Calculated properties

Crystal & Space group & System & Functional & Lowest optical phonon at the zone centre (negative if imaginary) [cm⁻¹] \\
\hline
FeMn2Si & F-43m & constrained to the Mn2FeGe lattice & r2SCAN & 170.8 \\
MgS6Zn5 & C2/m & - & PBEsol & 40.76 \\